First-principles data

With PET-MAD-S 1.6 (machine-learned potential), we obtain for a (010)-oriented surface of HfTaNbC₃ (Imm2) (9.0 Å thick film) a surface energy of 1.6 J/m².

Calculations on a (101̄0)-oriented surface of Ga₅AlN₆ (P31m) (9.5 Å thick film) with DFT-PBEsol yield a surface energy of 1.9 J/m².

Calculations on a (110)-oriented surface of L10 NiPd (7.5 Å thick film) with MEAM (force field) yield a surface energy of 1.7 J/m².

Calculations on a (010)-oriented surface of SnSi₄C₂Ge₃ (Cm) (5.5 Å thick film) with DFT-r2SCAN (remark: doubtful: it includes the strain energy of another functional's geometry) yield a surface energy of 1.3 J/m².